Calculated properties

Task: estimate the HSE result for a Pb-for-Ge substitution (Pb_Ge) in Al₃PtMg₃Ge₂ [P6̄2m, No. 189] (1 in 6).
Answer: substitution energy E_sub 0.99 eV

Task: estimate the HSE result for a K-for-Bi substitution (K_Bi) (site 2 of 2) in rhombohedral barium bismuthate [R3̄, No. 148] (1 in 8).
Answer: substitution energy E_sub 1.23 eV

Q: What does r²SCAN+D3(BJ) give for a Cd-for-Ti substitution (Cd_Ti) in rock-salt titanium monocarbide (1 in 16)?
A: The substitution energy E_sub is 7.71 eV.

Q: What does HSE give for an In-for-Mg substitution (In_Mg) in Pd₉HfMg₂ [P4/mmm, No. 123] (1 in 4)?
A: The substitution energy E_sub is -0.24 eV.